Crystal; Case; Method; Remark; Result
initially clean Ru(0001) after adsorption of 11.9 Cl atoms per nm²; reaction HCl(g) → Cl(surface) + 1/2 H2(g), 0.76 nm² cell; rev-vdW-DF2//r2SCAN+rVV10; r2SCAN+rVV10 missed its lab check; coverage-averaged reaction energy, 0 → this coverage -0.98 eV
amorphous Si₃N₄ film surface with NH₂ and NH site densities of 4.3 and 4.3 nm⁻², respectively; reaction N-H* + Mo(C6H6)2 → N-Mo(C6H6)(C6H6·H)*, 1.16 nm² cell, gas at 10 Pa; transition-state theory on optB88-vdW//r2SCAN+rVV10; "r2SCAN+rVV10 missed its lab check on sticking probabilities; a lower path may exist; a structure isn't fully relaxed; an approximate top, which may be no true saddle; its edge-sharing tetrahedra may be unusually reactive; one patch of a glass that a learned potential made; the product can fall back, so it assumes a further step that takes 1 s; the slab has a lower form"; "common logarithm of the net per-site reaction rate in s⁻¹ at 150 °C, competition from other reactions ignored -15.4; common logarithm of the net per-site reaction rate in s⁻¹ at 250 °C, competition from other reactions ignored -15.1; common logarithm of the net per-site reaction rate in s⁻¹ at 350 °C, competition from other reactions ignored -14.9; common logarithm of the net per-site reaction rate in s⁻¹ at 450 °C, competition from other reactions ignored -14.7"